Calculated properties

- AgRbSiF6 (P312, #149): PBEsol+D3(BJ) cell volume per atom 16.6 Å³/atom
- Ni3Co5 (Cmmm, #65), +1.5% uniaxial strain parallel to [100]: MEAM (force field) cell volume per atom 11.1 Å³/atom